Formula, Symmetry, Theory, Remark, E − E_ZB [meV/atom]
wurtzite BAs, P63mc, DFT-LDA, -, 7.71
wurtzite BeTe, -, HSE06 hybrid DFT, doubtful: it includes the strain energy of another functional's geometry, 5.58
wurtzite GaP, "P6_3mc, No. 186", RPA@r²SCAN, -, 8.12
wurtzite BeSe, -, GFN1-xTB (tight binding), -, 9.87
InP, "P-6m2, No. 187", GFN1-xTB (tight binding), -, 170.6
WZ AlAs, -, DFT (PBEsol), -, 4.92
GaAs, "P6_3/mmc, No. 194", WC, doubtful: it includes the strain energy of another functional's geometry, 278.1
wurtzite MgSe, "P6_3mc, No. 186", RPA@r²SCAN, -, -2.59
wurtzite Si0.5Ge0.5, -, WC, -, 11.48
wurtzite MgTe, P63mc, r2SCAN meta-GGA, -, -0.83
wurtzite AlSb, "P6_3mc, No. 186", RPA@r²SCAN, -, 6.03
BP, "P-6m2, No. 187", RPA@r²SCAN, -, 1472
ZnTe, "P6_422, No. 181", DFT-LDA, -, 133.4